Computed values

Calculations on Rb2ScGaBr6 in R-3 with DFT-HSE06 (remark: doubtful) yield a hole eff. mass (directional harmonic avg.) of 0.904 mₑ.